Computed values

Task: estimate the PBEsol result for asymmetric coincidence-site-lattice GB in bcc Mo, Σ = 75, 52.2°, (3 -4 0)/(2 -11 10), with C interstitial (site at rank 26 of 140 in descending stability according to a machine-learned interatomic potential, solute atoms per area 0.67 nm⁻²) (remark: not checked against measurements).
Answer: segregation energy vs. lowest-energy bulk site in Mo (E_seg < 0: bound) -1.53 eV

Task: estimate the rev-vdW-DF2 result for adsorbed cyclo[C(C(C)(CH3))CHCC(CH2)CHCH] on the Ru(0001) surface.
Answer: adsorbate net charge from Bader charge analysis -1.20 e, work function change upon adsorption at one adsorbate per 1.59 nm² -0.70 eV and top harmonic vibrational frequency of the adsorbed species 3088 cm-1

Q: What does LAK on r2SCAN geometries give for a Ga atom (bonded to 4 O at 1.80 to 1.90 Å) in amorphous gallium-zinc oxide (2:1 Ga:Zn) (defect-free, melt-quenched sample 1) (remark: such values missed their lab check; a learned potential made the glass)?
A: The ⁷¹Ga quadrupole coupling constant (C_Q) is -22.9 MHz.

Task: estimate the rev-vdW-DF2 result for CH3NH2 adsorbed on Co/Si-terminated CoSi(100).
Answer: d(N_ads–Co_surf), shortest 2.02 Å, d_C–H of the adsorbed species 1.10 Å, d_C–N of the adsorbed species 1.48 Å and d_N–H of the adsorbed species 1.03 Å

Task: estimate the a collision-limit estimate on CCSD(T)//PBE0-D3(BJ) with Lindemann falloff result for the gas-phase reaction Al(CH3)Cl2 → AlCl2 + CH3 (remark: not checked against measurements).
Answer: upper bound on the rate constant as log10(k/s⁻¹), 300 °C, 100 Pa N2 -14.1

Q: What does r2SCAN-D4/SMD//B3LYP-D4 give for the oxidative attack of H2O2 on the Ge–Si bond of the GeH(GeH3)2–SiH3 cluster model of SiGe in water (with 3 extra water molecules treated explicitly, 1 mol L⁻¹ etchant, oxidation via a multistep mechanism) (remark: this method missed its lab check)?
A: The Gibbs free energy of association of the separated reactants into the reactant complex at 25 °C is 28.8 kJ/mol, the Gibbs free energy of the first transition state (Si-O bond formation and 2 H transfers) relative to the separated reactants at 25 °C is 86.5 kJ/mol, the intermediate Gibbs free energy w.r.t. reactants at infinite separation (unbroken bond, 25 °C) is 82.1 kJ/mol, the Gibbs energy of the second transition state relative to the separated reactants (Ge-O forms, Ge-Si breaks, O-O breaks and 2 H transfers, 25 °C) is 86.7 kJ/mol and the Gibbs free energy of the product complex relative to the separated reactants at 25 °C is -384.7 kJ/mol.

Task: estimate the rev-vdW-DF2 result for Ti(CH2)Cl3 adsorbed on C54-TiSi2(111) with Si termination.
Answer: length of the longest Ti-Cl bond within the adsorbed species 2.27 Å

Q: What does r2SCAN with spin–orbit coupling + Boltzmann transport with a constant relaxation time give for ZrTi2H4 (Fd-3m) (cell and coordinates from the r²SCAN meta-GGA) (remark: the same calculation in r2SCAN missed its lab check on Hall coefficients for a constant mean free path; its Fermi surface is small, so slight doping could change this greatly)?
A: The ordinary RH at 295 K (low-field limit, negative if electron-like) is 47.3 ×10⁻¹⁰ m³/C.